DFT results

## HfTi3NbN5 [R3m]
DFT (r2SCAN) results
modulus of rigidity: 175 GPa
Young's modulus E: 437 GPa

## AlNO12Si3Ti3 [R3, rhombohedral], temperature: 300
Boltzmann equation in r2SCAN results
mean phonon thermal conductivity at room temperature calculated with the r2SCAN functional: 8.6 W/mK
κ_lat along the lowest-conductivity axis (T = 300 K, BTE, r²SCAN): 7.93 W/mK
κL anisotropy (max/min) at room temperature from the r²SCAN phonon BTE: 1.26
average phonon linewidth-to-frequency ratio at room temperature from the Boltzmann transport equation with r2SCAN: 1.30 %
wave-like tunneling fraction of the lattice thermal conductivity at room temperature from the Boltzmann transport equation with r2SCAN: 6.00 %

## HfPd6Y [Fm-3m, cubic]
DFT (r2SCAN) results
magnetic moment: 0.0 Bohr magnetons per atom

## Li2O3V [C2/m, monoclinic]
r2SCAN+U results
crystal density: 3.66 g cm⁻³
formation energy with respect to competing phases: 30 meV/atom

## I2O6Pb [P21, monoclinic]
r2SCAN+rVV10 results
crystal density: 6.62 g cm⁻³
formation energy with respect to competing phases: 41 meV/atom
cohesive energy: 3.19 eV per atom
expt.: I2O6Pb (orthorhombic, Pbcn): density = 6.5 g/cm³ (298 K)

## Cr3O6Ti [P1, triclinic]
r2SCAN+U results
V/N: 10 Å3/atom

## LaAuO2 [R-3m]
DFT (r2SCAN) results
bulk elastic modulus: 106 GPa

## VCoSi [P-62m]
DFT (r2SCAN) results
maximum local magnetic moment: 0.82 μ_B
saturation magnetic polarisation Js: 0.45 T
absolute value of the spin polarization at EF: 24 %
E(lowest non-FM order) − E(FM): 5 meV per magnetic atom

## P2V [C2/m, monoclinic]
DFT (r2SCAN) results
TDDFT reflectance at 58.4 nm: 37.7 %
TDDFT reflectance at 30.4 nm: 0.17 %
TD-DFT optical penetration depth δp at λ = 58.4 nm: 12.6 nm
TD-DFT optical penetration depth δp at λ = 30.4 nm: 55.7 nm

## AlAuSnTe4 [Imma, orthorhombic]
r2SCAN+rVV10 results
thermal-conductivity-weighted median phonon mean free path at room temperature from r2SCAN BTE calculations: 13.7 nm
fractional four-phonon contribution to the inverse lifetime of heat-carrying phonons at room temperature from Boltzmann transport theory at the r2SCAN level: 15.6 %

## O26SbTa3Zr8 [Pnc2, orthorhombic], (100) surface
DFT (PBEsol) results
surface energy γ: 2.3 J/m^2

## BiSnTe [P-3m1]
DFT (r2SCAN) results
magnetic moment: 0.0 Bohr magnetons per atom

## ordered In0.5Ga0.5Te [R3m, rhombohedral], temperature: 300
r2SCAN+rVV10 results
r2SCAN-BTE phonon thermal conductivity at room temperature, maximised over all directions: 8.42 W/mK
direction-averaged phonon thermal conductivity of the isotopically pure crystal at room temperature from the Boltzmann transport equation with r2SCAN: 6.13 W/mK
fractional four-phonon contribution to the inverse lifetime of heat-carrying phonons at room temperature from Boltzmann transport theory at the r2SCAN level: 12.6 %
thermal-conductivity-weighted median phonon mean free path at room temperature from r2SCAN BTE calculations: 76.8 nm
lattice thermal conductivity along the a axis at room temperature from the Boltzmann transport equation with r2SCAN: 8.42 W/mK
κL along b at room temperature (r2SCAN, phonon BTE): 8.42 W/mK

## Ag3As12Ge3KSi3Sn4 [P1, triclinic]
r2SCAN+rVV10 results
lattice thermal conductivity along the a axis at room temperature from the Boltzmann transport equation with r2SCAN: 0.90 W/mK
thermal-conductivity-weighted median phonon mean free path at room temperature from r2SCAN BTE calculations: 17.7 nm
direction-averaged phonon thermal conductivity of the isotopically pure crystal at room temperature from the Boltzmann transport equation with r2SCAN: 0.83 W/mK
fractional four-phonon contribution to the inverse lifetime of heat-carrying phonons at room temperature from Boltzmann transport theory at the r2SCAN level: 20.8 %
r2SCAN-BTE phonon thermal conductivity at room temperature, maximised over all directions: 0.90 W/mK

## AsP5Ru6Ti6 [P-62m, hexagonal], spin-orbit: if heavy
linear response in r2SCAN results
r2SCAN electron-phonon coupling constant λ including any spin-orbit correction: 2.10

## AcAg4Mg2 [I4/mmm, tetragonal], spin-orbit: if heavy
the Boltzmann equation for a metal (on r2SCAN's electron-phonon coupling, with PBEsol's spin-orbit correction) results
resistivity due to phonon scattering at room temperature, calculated with the r2SCAN functional and any correction for spin-orbit interaction: 19.02 micro-ohm cm
electrical resistivity due to phonon scattering at room temperature in the direction of highest conductivity (r²SCAN plus any spin-orbit coupling correction): 17.91 micro-ohm cm
maximum-to-minimum directional resistivity ratio from r2SCAN with any spin-orbit coupling correction: 1.10
r2SCAN electron mean free path at room temperature, including any spin-orbit correction: 8.1 nm
Drude scattering time τ at room temperature: 10.6 fs
300 K resistivity of 8-nm-wide square nanowires from r2SCAN, corrected for spin-orbit interaction where applicable: 31.9 micro-ohm cm

## LiN5Zr4 [I4/m, tetragonal]
DFT (r2SCAN) results
polarization-dependent reflectance difference (633 nm): 28 points
average interband ε2 from 800 to 2500 nm: 7.6
volume-normalized absorption cross-section of a small spherical particle in water, averaged over λ = 700–1350 nm: 9.8 μm² per μm³
volume-normalized absorption cross-section of a small spherical particle in water, averaged over λ = 400–700 nm: 27.2 μm² per μm³

## Cs2Cu2GeSe4 [Fddd, orthorhombic], temperature: 300
Boltzmann equation in PET-MAD, on a structure that the potential relaxed and DFT didn't results
mean phonon thermal conductivity κph at room temperature from the Peierls-Boltzmann equation with a learned interatomic potential: 0.46 W/mK
lattice thermal conductivity along the most conductive direction at room temperature from the Boltzmann transport equation with a machine-learned potential: 0.71 W/mK
lattice thermal conductivity along the least conductive direction at room temperature (BTE, machine-learned potential): 0.32 W/mK
κL,max/κL,min at room temperature (MLIP, BTE): 2.20
average isotopically pure lattice thermal conductivity at room temperature (BTE, machine-learning potential): 0.47 W/mK
average phonon broadening relative to mode frequency at room temperature from the BTE with a machine-learning force field: 4.88 %

## Li2CuSb [Cmcm]
hybrid DFT (HSE06) results
calculated electronic band gap: 0.0 eV

## Cs2NiSe16 [P4212, tetragonal]
r2SCAN+rVV10 results
magnetic moment: 0.0 Bohr magnetons per atom

## Ba2BiO4 [I4/mmm, tetragonal]
DFT (r2SCAN) results
enthalpy of formation: -2.2 eV per atom

## B21N5O24 [C2, monoclinic]
r2SCAN, Reuss's bound at 300 K results
Reuss bulk modulus KR at room temperature (r2SCAN): 1.2 GPa

## ordered InAs0.25P0.75 [P63mc, hexagonal]
r2SCAN+rVV10 results
enthalpy of formation: -0.3 eV per atom

## CoSc2 [I4/mcm, tetragonal], double counting: fixed, bands: r2scan, kelvin: 600
r2SCAN+DMFT at 600 K with a fixed double counting, paramagnetic, with an assumed rate for phonons results
remark: with mostly assumed scattering
ρ_DMFT(600 K): 58 micro-ohm cm
DMFT Seebeck coefficient at 600 K: 21 uV/K

## F3FrMg [Pm-3m, cubic]
hybrid DFT (HSE06) results
magnetic moment: 0.0 Bohr magnetons per atom

## AsLiPd2 [Fm-3m, cubic]
DFT (PBEsol) results
enthalpy of formation: -0.5 eV per atom

## Hf2O [Pnnm, orthorhombic]
DFT (r2SCAN) results
phonon-limited resistivity along the most conductive direction at room temperature: 20.79 micro-ohm cm
electrical resistivity anisotropy ratio (max/min): 2.00
ρph(77 K) from Ziman's formula with r2SCAN: 3.76 micro-ohm cm
temperature coefficient of the phonon-limited resistivity at room temperature in r2SCAN: 0.381 % per K
r2SCAN Drude scattering time τ at room temperature: 18.6 fs
intraband plasma energy at the r2SCAN level: 3.17 eV

## MoRu3B8 [Pmm2], spin-orbit: if heavy
isotropic Eliashberg theory in r2SCAN results
superconducting critical temperature Tc (isotropic Migdal–Eliashberg, r2SCAN, with any spin–orbit coupling correction): 0.0 K

## GeHoRu [Pnma, orthorhombic]
DFT (r2SCAN) results
enthalpy of formation: -0.8 eV per atom

## ClInS4Sb2 [C2/m, monoclinic]
hybrid DFT (HSE06) results
calculated electronic band gap: 1.9 eV

## GeSbTe [P-3m1, trigonal]
hybrid DFT (HSE06) results
calculated electronic band gap: 0.0 eV

## AgIr3O8 [Cmmm], (100) surface
DFT (r2SCAN) results
workfunction: 6.5 eV